Calculated properties

| Formula | Symmetry | Method | Remark | E<sub>form</sub> [eV per atom] |
|---|---|---|---|---|
| Al<sub>3</sub>InN<sub>3</sub>As | P3m1 | vdW-DF | doubtful: it includes the strain energy of another functional's geometry | -0.68 |
| Ga4AlBAs6 | P3m1 | SevenNet-0 (machine-learned potential) | - | -0.22 |